1. GeZr4O10 in I4/mmm, at 4 GPa: PBEsol volumetric strain -1.580 %
2. NiAu<sub>2</sub>InSn in P3m1, No. 156, under 1.5 GPa: PBE volumetric strain -1.862 %
3. V<sub>2</sub>SSe<sub>2</sub> in P-3m1, No. 164, under 0.5 GPa: PBE+D3(BJ) volumetric strain -3.178 %
4. ZrNb<sub>2</sub>N<sub>3</sub> in P-3m1, No. 164, under 8 GPa: PBEsol volumetric strain -2.420 %
5. LaRu<sub>3</sub>Pb<sub>2</sub> in P6/mmm, No. 191, under 3 GPa: PBEsol volumetric strain -2.085 %
6. Ba<sub>2</sub>SrO<sub>3</sub> in P-3m1, No. 164, under 4 GPa: PBE volumetric strain -4.814 %
7. TiCoCu<sub>2</sub> in P4mm, No. 99, under 4.5 GPa: PBEsol volumetric strain -2.416 %
8. BaCrSb<sub>2</sub> in I4/mmm, No. 139, under 1.5 GPa: PBEsol volumetric strain -3.079 %
9. In<sub>4</sub>C<sub>2</sub>Ge in R3m, No. 160, under 4 GPa: rev-vdW-DF2 volumetric strain -6.979 %
10. LiCuPbN<sub>2</sub> in P-4m2, No. 115, under 4 GPa: PBEsol volumetric strain -3.649 %
11. Ba<sub>3</sub>TiO<sub>5</sub> in I4/mcm, No. 140, under 16 GPa: PBE volumetric strain -15.12 %
12. ordered ZnSe<sub>0.5</sub>Te<sub>0.5</sub> in P3m1, No. 156, under 6 GPa: PBEsol volumetric strain -8.400 %
13. Nb<sub>5</sub>CN<sub>4</sub> in P-6m2, No. 187, under 3 GPa: PBEsol volumetric strain -0.904 %
14. ZnIn<sub>2</sub>SnO<sub>6</sub> in P-6m2, No. 187, under 10 GPa: r²SCAN volumetric strain -5.312 %
15. Pd4GeTi in P-6m2, at 3 GPa: PBEsol volumetric strain -1.550 %
16. PbTi<sub>2</sub>SnO<sub>6</sub> in P4/mmm, No. 123, under 4.5 GPa: r²SCAN volumetric strain -2.202 %
17. ordered PbS<sub>0.75</sub>Se<sub>0.25</sub> in R-3m, No. 166, under 1.5 GPa: PBE volumetric strain -2.715 %
18. ordered PtIn<sub>1.5</sub>Ga<sub>0.5</sub> in P-4m2, No. 115, under 3 GPa: PBE volumetric strain -2.874 %
19. LaBiFe<sub>2</sub>O<sub>6</sub> in R32, No. 155, under 5 GPa: PBEsol volumetric strain -2.902 %
20. La3ScGe3 in P-6m2, at 1.5 GPa: LDA volumetric strain -2.296 %
21. MgAl<sub>2</sub>ZrO<sub>6</sub> in R32, No. 155, under 4.5 GPa: PBE volumetric strain -2.281 %
22. Al<sub>3</sub>B<sub>5</sub>N<sub>8</sub> in P3m1, No. 156, under 2 GPa: r2SCAN+D3(BJ) volumetric strain -4.276 %
23. Sn3ZnO4 in R3m, at 1 GPa: rev-vdW-DF2 volumetric strain -1.796 %
24. SnGe in P63mc, at 1 GPa: PBEsol volumetric strain -1.794 %